Calculated properties

At the r2SCAN level, yttrium zirconium sulfide (Y3ZrS6) [R-3] shows a Pugh's ratio B/G of 2.97, a longitudinal speed of sound of 5.27 km/s, a S-wave velocity V_S of 2.54 km/s, a mean sound velocity v_m of 2.86 km/s, a θ_Debye of 292 K and a lower limit of lattice thermal conductivity of 0.68 W/(m·K).
According to r2SCAN+U, calcium molybdenum oxide (Ca3Mo2O7) [Cc] has a Pugh's ratio B/G of 2.30, a longitudinal speed of sound of 7.29 km/s, a S-wave velocity V_S of 3.83 km/s, a mean sound velocity v_m of 4.28 km/s, a θ_Debye of 546 K and a lower limit of lattice thermal conductivity of 1.5 W/(m·K).
At the r2SCAN level, Ca6PtAu [Amm2] (remark: metallic, and in good metals electrons carry most of the heat) shows a Pugh's ratio B/G of 2.15, a longitudinal speed of sound of 3.31 km/s, a S-wave velocity V_S of 1.78 km/s, a mean sound velocity v_m of 1.98 km/s, a θ_Debye of 186 K and a lower limit of lattice thermal conductivity of 0.38 W/(m·K).
According to r2SCAN+rVV10, 1T-PtS2 [P-3m1] has a Pugh's ratio B/G of 1.41, a longitudinal speed of sound of 3.55 km/s, a S-wave velocity V_S of 2.14 km/s, a mean sound velocity v_m of 2.37 km/s, a θ_Debye of 266 K and a lower limit of lattice thermal conductivity of 0.62 W/(m·K).
At the r2SCAN level, Y5AuAl4 [P4/mmm] (remark: metallic, and in good metals electrons carry most of the heat) shows a Pugh's ratio B/G of 1.98, a longitudinal speed of sound of 4.71 km/s, a S-wave velocity V_S of 2.59 km/s, a mean sound velocity v_m of 2.89 km/s, a θ_Debye of 300 K and a lower limit of lattice thermal conductivity of 0.67 W/(m·K).
At the r2SCAN level, MgNiGa4 intermetallic [Cmcm] (remark: metallic, and in good metals electrons carry most of the heat) shows a Pugh's ratio B/G of 2.48, a longitudinal speed of sound of 4.61 km/s, a S-wave velocity V_S of 2.36 km/s, a mean sound velocity v_m of 2.65 km/s, a θ_Debye of 313 K and a lower limit of lattice thermal conductivity of 0.82 W/(m·K).
At the r2SCAN level, AgBSe2 [Pna21] shows a Pugh's ratio B/G of 3.13, a longitudinal speed of sound of 4.35 km/s, a S-wave velocity V_S of 2.06 km/s, a mean sound velocity v_m of 2.32 km/s, a θ_Debye of 257 K and a lower limit of lattice thermal conductivity of 0.65 W/(m·K).
At the r2SCAN level, silver chromium oxide (Ag2CrO4) [Fddd] shows a Pugh's ratio B/G of 5.53, a longitudinal speed of sound of 3.74 km/s, a S-wave velocity V_S of 1.43 km/s, a mean sound velocity v_m of 1.62 km/s, a θ_Debye of 201 K and a lower limit of lattice thermal conductivity of 0.64 W/(m·K).
At the r2SCAN level, Sr2Ag(BO3)2 [C2/m] shows a Pugh's ratio B/G of 2.76, a longitudinal speed of sound of 4.96 km/s, a S-wave velocity V_S of 2.45 km/s, a mean sound velocity v_m of 2.75 km/s, a θ_Debye of 352 K and a lower limit of lattice thermal conductivity of 1.0 W/(m·K).
According to r2SCAN, Y3AgAl2 intermetallic [P4/mmm] (remark: metallic, and in good metals electrons carry most of the heat) has a Pugh's ratio B/G of 1.88, a longitudinal speed of sound of 4.78 km/s, a S-wave velocity V_S of 2.66 km/s, a mean sound velocity v_m of 2.97 km/s, a θ_Debye of 308 K and a lower limit of lattice thermal conductivity of 0.68 W/(m·K).
According to r2SCAN, Pr2Cu2Cd intermetallic [C2/m] (remark: metallic, and in good metals electrons carry most of the heat) has a Pugh's ratio B/G of 3.24, a longitudinal speed of sound of 3.31 km/s, a S-wave velocity V_S of 1.55 km/s, a mean sound velocity v_m of 1.74 km/s, a θ_Debye of 181 K and a lower limit of lattice thermal conductivity of 0.44 W/(m·K).
According to r2SCAN+rVV10, bismuth telluride (Bi8Te9) [R-3m] (remark: metallic, and in good metals electrons carry most of the heat) has a Pugh's ratio B/G of 1.66, a longitudinal speed of sound of 2.69 km/s, a S-wave velocity V_S of 1.55 km/s, a mean sound velocity v_m of 1.72 km/s, a θ_Debye of 157 K and a lower limit of lattice thermal conductivity of 0.30 W/(m·K).
According to r2SCAN+rVV10, Ca4As3 [Pbam] has a Pugh's ratio B/G of 1.51, a longitudinal speed of sound of 4.92 km/s, a S-wave velocity V_S of 2.92 km/s, a mean sound velocity v_m of 3.23 km/s, a θ_Debye of 327 K and a lower limit of lattice thermal conductivity of 0.69 W/(m·K).
At the r2SCAN level, barium silver oxide (Ba6Ag2O) [P21/c] (remark: metallic, and in good metals electrons carry most of the heat) shows a Pugh's ratio B/G of 2.35, a longitudinal speed of sound of 2.38 km/s, a S-wave velocity V_S of 1.24 km/s, a mean sound velocity v_m of 1.39 km/s, a θ_Debye of 120 K and a lower limit of lattice thermal conductivity of 0.23 W/(m·K).
At the r2SCAN level, Nb12GaSn3 intermetallic [Pmmm] (remark: metallic, and in good metals electrons carry most of the heat) shows a Pugh's ratio B/G of 4.58, a longitudinal speed of sound of 5.03 km/s, a S-wave velocity V_S of 2.07 km/s, a mean sound velocity v_m of 2.34 km/s, a θ_Debye of 264 K and a lower limit of lattice thermal conductivity of 0.73 W/(m·K).
At the r2SCAN level, Sr2ScPd4Ga3 intermetallic [P-4m2] (remark: metallic, and in good metals electrons carry most of the heat) shows a Pugh's ratio B/G of 3.80, a longitudinal speed of sound of 3.95 km/s, a S-wave velocity V_S of 1.74 km/s, a mean sound velocity v_m of 1.97 km/s, a θ_Debye of 214 K and a lower limit of lattice thermal conductivity of 0.55 W/(m·K).